Crystal	Space group	Functional	Remark	Heat of formation [eV atom⁻¹]
LaSnSbO6	#163	MACE-MPA-0 (machine-learned potential)	-	-2.33
MgPt2Si2	#63	PBEsol	-	-0.72
BaIr2Ga5	#71	PBEsol	-	-0.50
Lu3O	R-3c	PBEsol	-	-1.44
Y6In2CN	#123	PBEsol	-	-0.87
ordered ZnGa1.5Al0.5In	#71	OFR2	-	0.14
HfZrSi4C6	Cm	PBEsol	-	-0.07
RhNiAl2	#51	r2SCAN+rVV10	doubtful: it includes the strain energy of another functional's geometry	-0.90
TiTa4Re5	#123	r2SCAN-L	-	-0.48
TiHf2S5Se	Cm	TM	doubtful: it includes the strain energy of another functional's geometry	-1.53
HgMg3Se3Te	P3m1	WC	doubtful: it includes the strain energy of another functional's geometry	-0.92
Sr2CoVO6	Fm-3m	LDA	-	-2.74